First-principles data

Formula, Space group, Functional, Formation energy [eV per atom]
tetragonal Ni2ScBaSi2, P4mm, GGA-PBEsol, -0.59